Computed values

[rev-vdW-DF2 on r2SCAN+rVV10 geometries] one tungsten atom on an unsupported, defect-free monolayer of 1H-WS2 (remark: not checked against measurements; a trap on the path costs more to leave; assumes that the spin changes freely): trans-sheet penetration energy barrier measured from the as-landed position = 1.77 eV
[HSE06+rVV10 on r2SCAN+rVV10 geometries] lone cadmium (Cd) atom on free-standing monolayer h-BN with a six-atom vacancy (one ring) singly H-terminated at each of 6 rim atoms (remark: not checked against measurements): trans-sheet penetration energy barrier measured from the as-landed position = 2.07 eV
[r2SCAN+rVV10] one sodium atom on an unsupported, defect-free monolayer of 1H-MoTe2 (remark: not checked against measurements): trans-sheet penetration energy barrier measured from the as-landed position = 3.50 eV
[rev-vdW-DF2 on r2SCAN+rVV10 geometries] single Pd adatom on free-standing monolayer h-BN with one B monovacancy under 2% biaxial tensile strain (remark: not checked against measurements; leaving the opening costs more): trans-sheet penetration energy barrier measured from the as-landed position = 1.33 eV
[HSE06+rVV10 on r2SCAN+rVV10 geometries] lone In atom on a substrate-free pristine 1T-HfSe2 single layer (remark: not checked against measurements; may not be converged): trans-sheet penetration energy barrier measured from the as-landed position = 4.64 eV
[rev-vdW-DF2 on r2SCAN+rVV10 geometries] 1T-HfS2 monolayer, free-standing, with one top-side S point vacancy and one Li atom (remark: not checked against measurements; a trap on the path costs more to leave): permeation barrier through the sheet from the upper side, relative to the adsorption site where the atom lands = 1.86 eV, through-sheet diffusion barrier from below, starting at the landing site = 2.08 eV
[rev-vdW-DF2] one Cs atom on free-standing monolayer 1H-NbS2 with one S vacancy in the upper face (remark: not checked against measurements): permeation barrier through the sheet from the upper side, relative to the adsorption site where the atom lands = 7.70 eV, through-sheet diffusion barrier from below, starting at the landing site = 7.67 eV
[r2SCAN+rVV10] single Ti adatom on a free-standing pristine GaS monolayer (remark: not checked against measurements; a trap on the path costs more to leave; the highest hop lies on one face, not in the crossing): trans-sheet penetration energy barrier measured from the as-landed position = 0.04 eV
[RPBE on r2SCAN+rVV10 geometries] single Re atom on free-standing graphene with a six-atom vacancy (one ring removed) whose 6 edge atoms are each terminated by one F (remark: not checked against measurements; a trap on the path costs more to leave): trans-sheet penetration energy barrier measured from the as-landed position = 1.08 eV
[HSE06+rVV10 on r2SCAN+rVV10 geometries] Ga adatom on a free-standing 1T-HfS2 monolayer with a nearest-neighbour S divacancy across the layer, one vacancy in the top and one in the bottom face (remark: not checked against measurements; may not be converged; assumes that the spin changes freely): trans-sheet penetration energy barrier measured from the as-landed position = 0.15 eV
[r2SCAN+rVV10] one Ga atom on free-standing monolayer h-BN with a four-atom hole (one B and its three neighbours) (remark: not checked against measurements; the top is a crossing of two electronic states): trans-sheet penetration energy barrier measured from the as-landed position = 2.55 eV
[r2SCAN+rVV10] Cu adatom on free-standing O-doped 1H-MoS2 monolayer (one upper-face S replaced by O) (remark: not checked against measurements): permeation barrier through the sheet from the upper side, relative to the adsorption site where the atom lands = 4.31 eV, through-sheet diffusion barrier from below, starting at the landing site = 4.43 eV
[rev-vdW-DF2 on r2SCAN+rVV10 geometries] one Ti atom on free-standing graphene with a four-atom hole (one C and its three neighbours) whose 6 rim atoms each carry one H (remark: not checked against measurements; leaving the opening costs more): trans-sheet penetration energy barrier measured from the as-landed position = 0.19 eV, cross-layer diffusion barrier from the global-minimum site = 0.19 eV
[HSE06+rVV10 on r2SCAN+rVV10 geometries] single Ru atom on freestanding 1H-WS2 monolayer with two adjacent S vacancies in the top S layer (remark: not checked against measurements; assumes that the spin changes freely): permeation barrier through the sheet from the upper side, relative to the adsorption site where the atom lands = 3.67 eV, through-sheet diffusion barrier from below, starting at the landing site = 1.23 eV
[HSE06+rVV10 on r2SCAN+rVV10 geometries] Pt adatom on a free-standing 1T-ZrS2 monolayer with a nearest-neighbour S divacancy across the layer, one vacancy in the top and one in the bottom face (remark: not checked against measurements; the empty opening is metastable; assumes that the spin changes freely; leaving the opening costs more): trans-sheet penetration energy barrier measured from the as-landed position = 1.06 eV
[rev-vdW-DF2 on r2SCAN+rVV10 geometries] Sc atom adsorbed on free-standing defective graphene with a tetravacancy, one C and its first-neighbour shell being absent (remark: not checked against measurements; a trap on the path costs more to leave; leaving the opening costs more): trans-sheet penetration energy barrier measured from the as-landed position = 0.09 eV
[r2SCAN+rVV10] single silver atom on free-standing monolayer 1H-MoS2 with O in place of both S atoms of one column (remark: not checked against measurements): trans-sheet penetration energy barrier measured from the as-landed position = 5.94 eV
[r2SCAN+rVV10] one Cs atom on a free-standing 1H-WS2 monolayer with an S tetravacancy, two adjacent sites vacant in both the top and bottom faces (remark: not checked against measurements): trans-sheet penetration energy barrier measured from the as-landed position = 7.09 eV
[rev-vdW-DF2 on r2SCAN+rVV10 geometries] lone Fe atom on a substrate-free pristine 1T-PtSe2 single layer (remark: not checked against measurements; may not be converged; a trap on the path costs more to leave): trans-sheet penetration energy barrier measured from the as-landed position = 0.11 eV
[rev-vdW-DF2 on r2SCAN+rVV10 geometries] one Ru atom on free-standing monolayer 1H-WSe2 with one W vacancy (remark: not checked against measurements; the saddle is unconfirmed; a trap on the path costs more to leave; from below, a trap on the path costs more to leave; leaving the opening costs more): permeation barrier through the sheet from the upper side, relative to the adsorption site where the atom lands = 0.34 eV, through-sheet diffusion barrier from below, starting at the landing site = 0.34 eV
[r2SCAN+rVV10] one Sn atom on suspended single-layer 1H-WSe2 with a vacancy cluster of one W plus three nearest-neighbour Se atoms, cut from the top face (remark: not checked against measurements; assumes that the spin changes freely; leaving the opening costs more): permeation barrier through the sheet from the upper side, relative to the adsorption site where the atom lands = 0.52 eV, through-sheet diffusion barrier from below, starting at the landing site = 0.60 eV
[HSE06+rVV10 on r2SCAN+rVV10 geometries] lone tungsten (W) atom on free-standing monolayer h-BN with a six-atom vacancy (one ring) singly H-terminated at each of 6 rim atoms (remark: not checked against measurements; the top is a crossing of two electronic states; a trap on the path costs more to leave; assumes that the spin changes freely): trans-sheet penetration energy barrier measured from the as-landed position = 0.28 eV
[HSE06+rVV10 on r2SCAN+rVV10 geometries] one iron atom on an unsupported, defect-free monolayer of 1H-WS2 (remark: not checked against measurements): trans-sheet penetration energy barrier measured from the as-landed position = 2.62 eV
[RPBE on r2SCAN+rVV10 geometries] single Al atom on free-standing graphene with a six-atom vacancy (one ring removed) whose 6 edge atoms are each terminated by one F (remark: not checked against measurements; a trap on the path costs more to leave): trans-sheet penetration energy barrier measured from the as-landed position = 0.56 eV